First-principles data

tetragonal dysprosium niobate, point defect Ti_{Nb}, growth conditions giving the lowest defect formation energy by r2SCAN with HSE06 band edges (remark: further charges may be stable) => formation energy with Fermi level in mid gap 0.00 eV
K2CdO2 [Pbcn], point defect K_{Cd}, growth conditions giving the lowest defect formation energy by r2SCAN with HSE06 band edges (remark: further charges may be stable) => formation energy with Fermi level in mid gap 0.82 eV